Calculated properties

- aqueous conversion of [TaF2(OH)4]⁻ (octahedral, singlet) to [TaOF2(OH)2]⁻ (square pyramidal, singlet), balanced by liquid water: r2SCAN-D4/SMD//B3LYP-D4 with no outer waters (remark: not checked against measurements) ΔG⦵ at 25 °C 8.3 kJ mol⁻¹